formula  system  method  remark  result
bare amorphous InGaZnO4  surface Ga atom (bonded to 4 O, and to F of the adsorbate; 0.9 Å below the adsorbate-free surface's top heavy atom) beside reacted XeF2 (split into Xe (on Zn) and 2 × F (on Ga)), coverage 0.86 per nm²  r2SCAN ΔSCF on r2SCAN+rVV10 geometries  its lab check passed, but had no case like this; one small patch, and a learned potential made the glass; other products may be lower  Ga 2p3/2 relative binding energy (substrate line set to zero) 0.76 eV; Ga 2p3/2 BE shift from the substrate line (initial-state part only) -0.01 eV; final-state contribution to the Ga 2p3/2 core-level shift relative to the substrate peak 0.77 eV
amorphous SiO₂ after drying, with 1.4 free OH/nm² and exposed, strained Si centers  Ga atom (in C4H10Ga; bonded to 2 C, and to O of the surface) of reacted GaEt3 (split into C4H10Ga (on O) and C2H5 (on Si)), coverage 0.69 per nm²  PBEsol ΔSCF on r2SCAN+rVV10 geometries  not checked against measurements; one small patch, and a learned potential made the glass; the surface is metastable, as it has a lower form; other products may be lower  core-level Ga 2p3/2 binding-energy shift (relative to Ga bonded to 3 C in gaseous GaEt3) 0.45 eV
bare GaAs(110)  surface Ga atom (bonded to 3 As, and to O of the adsorbate; 0.4 Å below the adsorbate-free surface's top heavy atom) beside intact adsorbed acetylacetone (enol), coverage 0.74 per nm²  HSE06 ΔSCF on r2SCAN+rVV10 geometries  its lab check passed, but had no case like this  Ga 2p3/2 relative binding energy (substrate line set to zero) 0.21 eV
Si(100)-(2×1):H with H–Si–Si–H dimers  Ga atom (in C2H6Ga; bonded to 2 C, and to Si of the surface) of the adsorbed product of the step Si-H* + GaMe3 → Si-GaMe2* + CH4, coverage 0.85 per nm²  r2SCAN ΔSCF on r2SCAN+rVV10 geometries  not checked against measurements; the product may have lower forms  ΔBE(Ga 2p3/2) relative to Ga bonded to 3 C in GaMe3(g) -1.35 eV; initial-state part of the Ga 2p3/2 shift (relative to Ga bonded to 3 C in gaseous GaMe3) 0.84 eV; final-state (screening) part of the Ga 2p3/2 shift (relative to Ga bonded to 3 C in gaseous GaMe3) -2.19 eV
clean GaN(101̄0) surface  surface Ga atom (bonded to 3 N, and to O of the adsorbate; level with the adsorbate-free surface's top heavy atom) beside reacted acetic acid (split into C2H3O2 (on Ga) and H (on N)), coverage 1.01 per nm²  r2SCAN ΔSCF on r2SCAN+rVV10 geometries  its lab check passed, but had no case like this; other products may be lower  Ga 2p3/2 relative binding energy (substrate line set to zero) 0.30 eV; Ga 2p3/2 BE shift from the substrate line (initial-state part only) 0.00 eV; final-state contribution to the Ga 2p3/2 core-level shift relative to the substrate peak 0.30 eV
hydroxylated β-Ga₂O₃(010) at a terminal OH coverage of 5.8 nm⁻² and a bridging OH coverage of 5.8 nm⁻²  Ga atom (in C2H6Ga; bonded to 2 C, and to 2 O of the surface) of the adsorbed product of the step O-H* + GaMe3 → O-GaMe2* + CH4, coverage 0.73 per nm²  PBEsol ΔSCF on r2SCAN+rVV10 geometries  not checked against measurements; the product may have lower forms  ΔBE(Ga 2p3/2) relative to Ga bonded to 3 C in GaMe3(g) -1.04 eV
amorphous Al₂O₃ with a surface OH density of 7.2 nm⁻²  Ga atom (bonded to 3 C, and to O of the surface) of intact adsorbed GaMe3, coverage 0.90 per nm²  PBEsol ΔSCF on r2SCAN+rVV10 geometries  not checked against measurements; one small patch, and a learned potential made the glass; the surface is metastable, as it has a lower form; a bond of the surface opens  ΔBE(Ga 2p3/2) relative to Ga bonded to 3 C in GaMe3(g) -2.25 eV
hydroxylated wurtzite ZnO(0001), with 5.6 bridging OH per nm²  Ga atom (in C2H6Ga; bonded to 2 C, and to 2 O of the surface) of reacted GaMe3 (split into C2H6Ga (on O) and CH3 (on Zn)), coverage 0.92 per nm²  PBEsol ΔSCF on r2SCAN+rVV10 geometries  not checked against measurements; the slab has an unscreened polarization field; other products may be lower  ΔBE(Ga 2p3/2) relative to Ga bonded to 3 C in GaMe3(g) -2.81 eV